Simulation summary

According to MACE-MPA-0 (machine-learned potential), PtAl7 (P2/m) has a volume of 15.8 Å3/atom.
At the HSE level, Ti3Ru (Immm) (-2% biaxial strain in the (001) plane) shows a volume of 15.2 Å3/atom.